Computed values

rutile-type zirconia, neutral interstitial O (O$_{i}$), 24-atom cell, Zr-rich by revPBE (remark: doubtful: it includes the strain energy of another functional's geometry) → defect formation enthalpy ΔH$_{f}$ 6.6 eV
aluminum tantalate (AlTaO$_{4}$) in P2/c, no. 13, neutral Ta vacancy (V$_{Ta}$), 24-atom cell, from the pure elements by DFT-r2SCAN (remark: doubtful: it includes the strain energy of another functional's geometry) → defect formation enthalpy ΔH$_{f}$ 17.9 eV
ordered W$_{0.5}$Mo$_{0.5}$O$_{2}$ in P$\bar{6}$m2, no. 187, neutral Mo vacancy (V$_{Mo}$), 24-atom cell, from the pure elements by PBE+D3(BJ) → defect formation enthalpy ΔH$_{f}$ 6.0 eV
ordered ZnSe$_{0.5}$Te$_{0.5}$ in P3m1, no. 156, neutral Zn vacancy (V$_{Zn}$) (next to 3 Se and 1 Te), 36-atom cell, from the pure elements by DFT-PBE (remark: doubtful) → defect formation enthalpy ΔH$_{f}$ 2.2 eV
WO3 in P4/nmm, neutral O vacancy (next to 1 W), 32-atom cell, W-rich by DFT-PBE → defect formation enthalpy ΔH$_{f}$ 0.9 eV
Si$_{2}$CGe in R3m, no. 160, neutral Si-on-Ge antisite (Si$_{Ge}$) (site 1 of 2), 32-atom cell, from the pure elements by DFT (LDA) → defect formation enthalpy ΔH$_{f}$ -0.3 eV
RuCo$_{2}$PtAl$_{4}$ in Cmmm, no. 65, neutral Co-on-Pt antisite (Co$_{Pt}$), under -1.5% of biaxial strain in the (001) plane ({100} on the underlying tetragonal axes), 32-atom cell, from the pure elements by DFT-PBEsol → defect formation enthalpy ΔH$_{f}$ 1.0 eV
θ-alumina in C2/m, no. 12, neutral H interstitial (H$_{i}$), 60-atom cell, O-rich by DFT-PBE → defect formation enthalpy ΔH$_{f}$ 3.1 eV
InGa$_{2}$AlP$_{4}$ in Cm, no. 8, neutral In-on-Al antisite (In$_{Al}$), 32-atom cell, from the pure elements by DFT-PBEsol → defect formation enthalpy ΔH$_{f}$ 0.9 eV
GeSb2Se4 in R3m, neutral Se-on-Ge antisite, 28-atom cell, from the pure elements by SevenNet-l3i5 (machine-learned potential) (remark: doubtful: it includes the strain energy of another functional's geometry) → defect formation enthalpy ΔH$_{f}$ 1.3 eV
PdNiGe in P4/nmm, neutral Ge vacancy, 24-atom cell, from the pure elements by PW91 (remark: doubtful: it includes the strain energy of another functional's geometry) → defect formation enthalpy ΔH$_{f}$ 1.9 eV
ordered InP$_{0.25}$As$_{0.75}$ in R3m, no. 160, neutral In vacancy (V$_{In}$) (site 4 of 4), 32-atom cell, from the pure elements by revTPSS (remark: doubtful: it includes the strain energy of another functional's geometry) → defect formation enthalpy ΔH$_{f}$ 3.0 eV